Formula; Symmetry; Case; Theory; D(E) averaged from about 0.4 eV below to about 0.4 eV above EF [states/eV per atom]
H-phase Ti₂CS; -; titanium-site hafnium, 1/16 substitution; PBEsol; 0.290
Pt2HgSe3; P-3m1; Au substituting for Pt (6-fold site), 25% Au; PBEsol; 0.285